Cu2CdGeS4 [I-42m], neutral Cd vacancy, 32-atom cell, from the pure elements
functional: GGA-PBEsol
E_form: 2.0 eV